DFT results

* Na2CuAu3 [R-3m, No. 166]: GGA-PBEsol logarithmic average phonon frequency ω_log 9.7 meV, λep⟨(ħω)²⟩ 29 meV²
* Pt7Ag [Fm-3m, No. 225]: GGA-PBEsol logarithmic average phonon frequency ω_log 11.7 meV, defect-free London length λL 32 nm, coherence length ξ of the defect-free superconductor 1957 nm, λep⟨(ħω)²⟩ 69 meV²
* BaCd [Pm-3m, No. 221]: GGA-PBEsol logarithmic average phonon frequency ω_log 6.7 meV, defect-free London length λL 50 nm, coherence length ξ of the defect-free superconductor 3126 nm, λep⟨(ħω)²⟩ 26 meV², Jd (clean limit) 1 MA/cm²
* NaPdAg [Imma, No. 74]: GGA-PBEsol logarithmic average phonon frequency ω_log 11.1 meV, λep⟨(ħω)²⟩ 29 meV²
* ordered BaMg0.25Cd0.75 [Im-3m, No. 229]: GGA-PBEsol logarithmic average phonon frequency ω_log 6.9 meV, defect-free London length λL 57 nm, coherence length ξ of the defect-free superconductor 2613 nm, λep⟨(ħω)²⟩ 32 meV²
* BiNb2S4 [R-3m, No. 166]: GGA-PBEsol logarithmic average phonon frequency ω_log 13.9 meV, defect-free London length λL 63 nm, coherence length ξ of the defect-free superconductor 235 nm, superconducting gap variation over the Fermi surface 188 %, λep⟨(ħω)²⟩ 296 meV²
* Ti5ON4 [R-3m, No. 166]: GGA-PBEsol logarithmic average phonon frequency ω_log 25.8 meV, defect-free London length λL 45 nm, coherence length ξ of the defect-free superconductor 16 nm, superconducting gap variation over the Fermi surface 43 %, λep⟨(ħω)²⟩ 1338 meV²
* LiLuHg2 [Fm-3m, No. 225]: GGA-PBEsol logarithmic average phonon frequency ω_log 5.4 meV, defect-free London length λL 41 nm, coherence length ξ of the defect-free superconductor 300 nm, superconducting gap variation over the Fermi surface 31 %, λep⟨(ħω)²⟩ 90 meV²
* NaCl-type tin arsenide: GGA-PBEsol logarithmic average phonon frequency ω_log 13.8 meV, defect-free London length λL 27 nm, coherence length ξ of the defect-free superconductor 1931 nm, λep⟨(ħω)²⟩ 104 meV², thermodynamic critical field Hc at 0 K 5 mT
* CuAu-type LiBi: GGA-PBEsol logarithmic average phonon frequency ω_log 8.1 meV, defect-free London length λL 29 nm, coherence length ξ of the defect-free superconductor 1160 nm, superconducting gap variation over the Fermi surface 39 %, λep⟨(ħω)²⟩ 89 meV²
* Lu2ZrSb2 [P4/nmm]: GGA-PBEsol logarithmic average phonon frequency ω_log 12.2 meV, λep⟨(ħω)²⟩ 66 meV²
* A15 Mo3Ge: GGA-PBEsol logarithmic average phonon frequency ω_log 22.8 meV, defect-free London length λL 42 nm, coherence length ξ of the defect-free superconductor 552 nm, superconducting gap variation over the Fermi surface 38 %, λep⟨(ħω)²⟩ 268 meV²
* Zr4BSe3 [R3m, No. 160]: GGA-PBEsol logarithmic average phonon frequency ω_log 20.4 meV, defect-free London length λL 77 nm, coherence length ξ of the defect-free superconductor 1569 nm, λep⟨(ħω)²⟩ 308 meV²
* Nb2MoAl [P42/mmc, No. 131]: GGA-PBEsol logarithmic average phonon frequency ω_log 14.3 meV, defect-free London length λL 92 nm, coherence length ξ of the defect-free superconductor 6 nm, superconducting gap variation over the Fermi surface 50 %, λep⟨(ħω)²⟩ 481 meV²
* AcRu2As2 [I4/mmm, No. 139]: GGA-PBEsol logarithmic average phonon frequency ω_log 10.1 meV, defect-free London length λL 63 nm, coherence length ξ of the defect-free superconductor 106 nm, superconducting gap variation over the Fermi surface 79 %, λep⟨(ħω)²⟩ 154 meV²
* TiZn7 [Fm-3m]: GGA-PBEsol logarithmic average phonon frequency ω_log 13.2 meV, defect-free London length λL 45 nm, coherence length ξ of the defect-free superconductor 741 nm, λep⟨(ħω)²⟩ 131 meV²